| Crystal | Method | Remark | log10 of the backward rate constant in site⁻¹ s⁻¹ at 300 °C and unit coverages |
|---|---|---|---|
| SiH₃I* → SiH₂I* + H* step on the Ni-terminated δ-Ni₂Si(100) slab (axes b < a < c) | harmonic transition-state theory on rev-vdW-DF2 | this method missed its lab check on barriers; a pose with a barely broken bond is lower; it probably has a faster way to split | 10.5 |
| reaction Rh(C2H4)2(Cp)* + O* → Rh(C2H4)2* + cyclo[CH(O)CHCHCHCH]* on Rh(111) | harmonic transition-state theory on rev-vdW-DF2 | this method missed its lab check on barriers; the barrier may be too low, as DFT didn't follow the whole path; only an estimate, as no saddle converged | 1.4 |